Simulation summary

CuAu-ordered CuInS2 (P-4m2), (112) surface, ending in S over CuIn by r2SCAN -> outward displacement of the outermost S atoms relative to the slab centre -0.01 angstrom
orthorhombic OsBr₄(010) (Pbca, orthorhombic), outermost layer Br, subsurface Br and Os by r2SCAN+rVV10 -> outward displacement of the outermost Br atoms relative to the slab centre -0.01 angstrom
monoclinic NbSr₂N₃(101̄) (C2/c, monoclinic), outermost layer SrNb, subsurface N by r2SCAN -> outward displacement of the outermost Sr atoms relative to the slab centre -0.65 angstrom, outward displacement of the outermost Nb atoms relative to the slab centre 0.00 angstrom
CsCl-type CuGd(100), outermost layer half a layer of Cu, subsurface Gd by r2SCAN -> outward displacement of the outermost Cu atoms relative to the slab centre -0.27 angstrom
tetragonal Mn₂NbTa(100) (P4/mmm, tetragonal), outermost layer half a layer of Mn, subsurface TaNb by r2SCAN -> outward displacement of the outermost Mn atoms relative to the slab centre -0.27 angstrom
Cd4TeSe3 (R3m), (11-20) surface, ending in Cd4TeSe3 over Cd4TeSe3 by r2SCAN+rVV10 -> outward displacement of the outermost Te atoms relative to the slab centre 0.57 angstrom, outward displacement of the outermost Se atoms relative to the slab centre 0.07 angstrom
orthorhombic Ti₂LaO₅(011) (Pmmn, orthorhombic), outermost layer O, subsurface La by r2SCAN -> outward displacement of the outermost O atoms relative to the slab centre -0.27 angstrom
12R-CrNaCs₂F₆(011̄2), outermost layer Cs, subsurface F by r2SCAN+U -> outward displacement of the outermost Cs atoms relative to the slab centre -0.24 angstrom
orthorhombic MnKO₄(100) (Pnma, orthorhombic), outermost layer KO, subsurface O by r2SCAN -> outward displacement of the outermost K atoms relative to the slab centre -0.22 angstrom, outward displacement of the outermost O atoms relative to the slab centre -0.25 angstrom
TlSe-type GaInTe₂(100), outermost layer Te, subsurface InGa by r2SCAN+rVV10 -> outward displacement of the outermost Te atoms relative to the slab centre -0.04 angstrom
tetragonal PtU₂C₂(001) (I4/mmm, tetragonal), outermost layer half a layer of Pt, subsurface U by r2SCAN -> outward displacement of the outermost Pt atoms relative to the slab centre -0.18 angstrom
Bi3In5S12 (C2/m), (10-1) surface, ending in S over S and In by r2SCAN -> outward displacement of the outermost S atoms relative to the slab centre -0.13 angstrom
perovskite TiYO₃(001), outermost layer 2 O, subsurface O by r2SCAN -> outward displacement of the outermost O atoms relative to the slab centre -0.21 angstrom
L21 AlTiZr₂(111), outermost layer half a layer of Ti, subsurface Zr by r2SCAN -> outward displacement of the outermost Ti atoms relative to the slab centre -0.26 angstrom
YIrIn5 (P4/mmm), (112) surface, ending in 2 In over YIrIn by r2SCAN -> outward displacement of the outermost In atoms relative to the slab centre 0.19 angstrom
triclinic C₁₂H₁₂Br₂N₂Zn(101̄) (P1̄, triclinic), outermost layer Br (out of H₂Br₂), subsurface H (out of CH), H, ZnBr (out of ZnCBr), C (out of C₂H), half a layer of C₂H₂, N, CH (out of C₂H), N, C (out of ZnCBr), C (out of CH), CH₃, CH, C, C₂H, CH₂, C, H₂Br (out of H₂Br₂) and C by r2SCAN+rVV10 -> outward displacement of the outermost Br atoms relative to the slab centre 0.06 angstrom
orthorhombic Ga₈Rh₃Y₃(100) (Immm, orthorhombic), outermost layer Ga8Rh3Y3, subsurface Ga8Rh3Y3 by r2SCAN -> outward displacement of the outermost Ga atoms relative to the slab centre 0.19 angstrom
CsCl-type FeV(111), outermost layer half a layer of V, subsurface Fe by r2SCAN -> outward displacement of the outermost V atoms relative to the slab centre -0.11 angstrom
monoclinic RuBa₂OF₆(010) (Cc, monoclinic), outermost layer F, subsurface F and Ba by r2SCAN -> outward displacement of the outermost F atoms relative to the slab centre -0.08 angstrom
orthorhombic Ag₃Sb(100) (Pmmn, orthorhombic), outermost layer Ag₃Sb, subsurface Ag₃Sb by r2SCAN -> outward displacement of the outermost Ag atoms relative to the slab centre -0.07 angstrom, outward displacement of the outermost Sb atoms relative to the slab centre 0.09 angstrom
triclinic V₂InO₆(110) (P1̄, triclinic), outermost layer 2 O, subsurface 2 O and V₂O by r2SCAN+U -> outward displacement of the outermost O atoms relative to the slab centre -0.04 angstrom
cubic Mn(110) (P4₁32, cubic), outermost layer half a layer of Mn, subsurface Mn by r2SCAN -> outward displacement of the outermost Mn atoms relative to the slab centre 0.04 angstrom
orthorhombic Al₆Mn(111), outermost layer Al, subsurface Al and Al by r2SCAN -> outward displacement of the outermost Al atoms relative to the slab centre -0.10 angstrom
MgIn3 (Pm-3m), (110) surface, ending in half a plane of In over MgIn by r2SCAN -> outward displacement of the outermost In atoms relative to the slab centre -0.19 angstrom
tetragonal Ag₄SiO₄(111) (P4₂/n, tetragonal), outermost layer O, subsurface Ag by r2SCAN -> outward displacement of the outermost O atoms relative to the slab centre -0.24 angstrom
trigonal Cu₂Pt₃Pd(101̄1) (P3̄m1, trigonal), outermost layer half a layer of Pt, subsurface PdCu₂ by r2SCAN -> outward displacement of the outermost Pt atoms relative to the slab centre -0.23 angstrom
rhombohedral NiBaF₆(011̄2) (R3̄m, rhombohedral), outermost layer F, subsurface 2 F by r2SCAN+U -> outward displacement of the outermost F atoms relative to the slab centre -0.04 angstrom
monoclinic Ni₃Ca₄C₅(010) (C2/m, monoclinic), outermost layer Ni3Ca4C5, subsurface Ni3Ca4C5 by r2SCAN -> outward displacement of the outermost Ni atoms relative to the slab centre -0.08 angstrom
orthorhombic CrRb₂O₄(010) (Pnma, orthorhombic), outermost layer O, subsurface Rb₂CrO₂ by r2SCAN -> outward displacement of the outermost O atoms relative to the slab centre -0.14 angstrom
orthorhombic Al₆Re(110) (Cmcm, orthorhombic), outermost layer Al, subsurface 2 Al by r2SCAN -> outward displacement of the outermost Al atoms relative to the slab centre -0.35 angstrom
orthorhombic Ni₃B(100) (Pnma, orthorhombic), outermost layer Ni, subsurface B by r2SCAN -> outward displacement of the outermost Ni atoms relative to the slab centre -0.26 angstrom
tetragonal Co₂HfSi₂(103) (I4/mmm, tetragonal), outermost layer Co, subsurface Si by r2SCAN -> outward displacement of the outermost Co atoms relative to the slab centre -0.24 angstrom